PBEsol ΔSCF on HSE06 geometries predicts that an O atom (bonded to 2 Si at 1.60 to 1.62 Å with an angle of 123°; 5.4 Å from the defect's centre; 3.3 Å into the amorphous SiO2 from the other interface) at interstitial H (charge -1; 3.5 Å into the amorphous SiO2 from the interface) in a stack of 4H-SiC(11-20) surface covered with nitrided SiO2 (remark: atoms' shifts narrowly missed their lab check; one small model of the interface) has an O 1s core-level shift with respect to the mean binding energy in the interior of a-SiO2 without the defect of -0.67 eV, an initial-state contribution to the O 1s core-level shift relative to the mean line position inside defect-free amorphous SiO2 of -0.67 eV and a total minus initial-state O 1s BE shift, both measured from the mean line inside the amorphous SiO2 with the defect absent of 0.00 eV.
r2SCAN ΔSCF on r2SCAN+rVV10 geometries gives a surface O atom (bonded to H and Si, and to V of the adsorbate; 0.2 Å below the adsorbate-free surface's top heavy atom) beside the adsorbed product of the step O-VOCl2* + H → O-VOCl* + HCl (earlier: VOCl3 binds at O-H and loses Cl as HCl) on hydroxylated α-cristobalite SiO2(101) (single silanols, 4.9 OH/nm²) (coverage 0.61 × 10¹⁴ cm⁻²) (remark: its lab check passed, but had no case like this; the product may have lower forms) an E_B(O 1s) (adsorbate-free surface E_vac = 0, calibrated to one experimental line) of 539.94 eV, an O 1s CLS relative to the substrate component of 1.96 eV, an initial-state contribution to the substrate-referenced oxygen 1s binding-energy shift of 1.83 eV and a core-hole screening contribution to the O 1s BE shift relative to the substrate signal of 0.13 eV.
r2SCAN+rVV10 gives the reaction CoCp(CO)2 → Co(C5H5)(CO)* + CO* (dissociative adsorption) on Nb(110) surface, no adsorbates or surface termination groups (surface supercell of 1.23 nm²) (remark: this method missed its lab check on barriers; a higher saddle may lie on the way) an activation energy with respect to the adsorbed reactant of 0.61 eV, a saddle-point energy relative to the separated reactants of -5.38 eV and an E_a,rev of 0.39 eV.
DD-PBE0 on HSE06 geometries predicts that a W atom occupying a Zr lattice site (W_Zr) in monoclinic zirconium(IV) oxide (charge 0, spin 1, about C1 symmetry, nucleus: Zr with 7 O at 2.05 to 2.28 Å, 3.44 Å from the atom with the most spin) (remark: hardly checked against measurements for such a metal; the isotropic part is numerically unsure by about 3 MHz; the isotropic part lacks core polarization) has an isotropic hyperfine parameter a for zirconium-91 of -4.72 MHz.
TASK predicts that an N vacancy with added H and F near the interface of Si3N4 on Si(001) (0.1 Å into the Si from interface 1) (remark: one site in one model; shallow levels aren't counted) has a q(E_F = E_VBM), Si of 1 e and a stable charge state with the Fermi level at the conduction band minimum of Si of 0.00 e.
r2SCAN-D4/SMD//B3LYP-D4 predicts that Y–O bond cleavage in Y(OH)F(H2O)-OY(OH)2(H2O) (a cluster model of Y2O3) by H3PO4 in aqueous solution (with 3 extra explicit water molecules and 1 M etchant, route where the new group first attaches to the metal) (remark: this method missed its lab check; the change with temperature is unreliable; the vibrations don't confirm a saddle; the metal has fewer neighbors than in many solids, so may react far more easily than its film; the metal may hold too few waters; ωB97M-V's barriers on metals are below measured ones; forms with a further bridge, which can be much lower, were left out) has a log10 of the Eyring rate constant per bond (s⁻¹) at 80 °C and 1 M etchant of 7.4 and a log10 of the Eyring rate constant per bond (s⁻¹) at 160 °C and 1 M etchant of 8.2.
ωB97M-V/SMD//B3LYP-D4 gives the third transition state in the aqueous cleavage of the Si-Si bond of Si(OH)3-SiH2PH2 (a cluster model of phosphorus-doped silicon) by HF2⁻ (3 further explicit waters, etchant at 1 mol/L, associative path; at this point: H transfer) an intrinsic atomic orbital partial charge on the central silicon atom of 1.96 e and a leaving-silicon IAO charge of 0.01 e.
r2SCAN gives an O atom (bonded to 1 In, 1 Ga and 1 Zn; 2.72 Å from the defect) at an O vacancy with one H 2.2 Å away (charge -1; as H on metal; the missing O was bonded to 1 Ga and 2 Zn; the metals nearest to the vacant site are Zn at 1.6 Å, Ga at 1.7 Å, Zn at 1.7 Å, Zn at 2.7 Å and Zn at 3.3 Å) in InGaZnO4 in the amorphous state (remark: such values missed their lab check; a learned potential made the glass; it may ionize in a larger cell; metals trap two of the electrons, and in HSE06 such forms are almost never as stable as charge +1) an electric quadrupole coupling constant C_Q of the O-17 nucleus of 4.35 MHz and an EFG asymmetry parameter η of 0.61.